Q: What does MACE-MPA-0 (machine-learned potential) give for trigonal Sr<sub>2</sub>In<sub>6</sub>Ge (P-3m1)?
A: The V/N is 28.5 A^3/atom.

Q: What does WC give for FePt2Ga (I4/mmm) (-1% uniaxial strain along [001])?
A: The V/N is 14.1 A^3/atom.